First-principles data

Within HSE, RbLaS2 in R-3m is found to have a formation energy per atom of -2.1 eV/atom.